DFT results

[GGA-PBEsol] Y4BS3 [Pm-3m, no. 221]: formation energy = -1.71 eV/atom
[r²SCAN+rVV10] ScAgP2S6 [P-31c, no. 163]: formation energy = -0.79 eV/atom
[r²SCAN+rVV10] Sn2Zn3P4Te [I-4m2, no. 119]: formation energy = -0.31 eV/atom
[r²SCAN] Al4CuNaAs2 [R-3m, no. 166]: formation energy = -0.44 eV/atom